First-principles data

| Crystal | Space group | System | Theory | Remark | Formation energy from the elements [eV atom⁻¹] |
|---|---|---|---|---|---|
| Cd₃ZnPbSeTe₄ | C222 | - | PBEsol | doubtful: it includes the strain energy of another functional's geometry | -0.3 |
| CoNi₃B₂ (cobalt nickel boride) | Fmm2 | - | PBEsol | - | -0.3 |
| zircon-type LuVO4 | I41/amd | - | r²SCAN+rVV10 | doubtful: it includes the strain energy of another functional's geometry | -3.4 |
| HfZr₃C₃N | R3m | - | rev-vdW-DF2 | doubtful: it includes the strain energy of another functional's geometry | -1.3 |
| KBe₂BO₃F₂ | R32 | relaxed from the R32 structure | PBE+D3 | - | -2.9 |
| Cd₃ZnSSe₃ | R3m | - | PBE | - | -0.6 |
| AgAlMo₂O₈ (silver aluminum molybdenum oxide) | P2 | - | PBEsol | doubtful: it includes the strain energy of another functional's geometry | -1.9 |
| ZnSc₂S₂Se₂ | Cmm2 | - | PBE | - | -1.3 |